Simulation summary

At the r2SCAN+U level, AlLiMo4O8 in F-43m shows an incompressibility of 147 GPa.
At the r2SCAN level, the (331) surface of Mn2P in Fm-3m shows an electron work function of 3.49 eV.